ZrSn (Cmcm, No. 63) by DFT-r2SCAN => density of states within about 0.2 eV of the Fermi level 0.481 states/eV per atom